Simulation summary

compound & case & method & remark & energy relative to the bulk rutile (P42/mnm) phase and free NH3 and H2O at 0 K [meV per cation] & excess energy of the underlying bulk polymorph over bulk rutile (P42/mnm) [meV per cation] \\
\hline
freestanding anatase (I41/amd) TiO₂ (001) slab with 6 cation layers & 2×2 cell, with 3 × (O replaced by NH) on each face per 57 Å² cell & r2SCAN+rVV10 & not checked against measurements; these methods wrongly put other TiO2 phases below rutile & 600.4 & -4.3 \\